formula  symmetry  system  theory  result
Pb<sub>3</sub>SnS<sub>4</sub> (lead tin sulfide)  R-3m  -1.2% biaxial strain in the (0001) plane  DFT-r2SCAN  energy relative to the unstrained cell 2.007 meV/atom; mean in-plane stress, positive in tension -1.034 GPa
ordered Mg<sub>0.5</sub>Cd<sub>0.5</sub>S<sub>0.5</sub>Te<sub>0.5</sub>  P3m1  -  r2SCANh  volume 29 Å³/atom